First-principles data

## Mo3NbS8 [Imm2], -1.6% uniaxial strain parallel to [100]
DFT-LDA results
energy relative to the unstrained structure: 3.143 meV/atom
uniaxial stress σ (positive in tension): -3.668 GPa

## GeSiO4 [Cmmm]
GGA-PBEsol results
hole eff. mass (directional harmonic avg.): 1.252 mₑ